DFT results

With HSE06 at r²SCAN's lattice, we obtain for C on the Si site adjacent to interstitial H in 4H-silicon carbide (4H polytype, charge +1, Cs symmetry) a bond length H-C (the shortest at the defect, 96-site cell, one k-point) of 1.085 Å and a mean distance from C to 3 C neighbours (for the defect's C, 96-site cell, one k-point) of 1.530 Å.